First-principles data

With r²SCAN, we obtain for Sn3InAuCs4 [Cc] a density of 5.08 g/cm³, an energy above competing phases of -5 meV/atom and a cohesive energy of 2.43 eV/atom.

With r2SCAN+rVV10, we obtain for bismuth orthoniobate (BiNbO4) [Cmcm] a net magnetic moment of 0.0 μB per atom.